a Ge dangling bond (backed by two Si and one Ge) with added H near the interface of SiO2 on relaxed Si0.25Ge0.75(001) (depth in Si0.25Ge0.75 = 0.9 Å, relative to interface 1) was studied in HSE06 (remark: one site in one model; shallow levels aren't counted; a lower structure may be missing), where its stable charge across the gap of Si0.25Ge0.75 equals 0.00 e.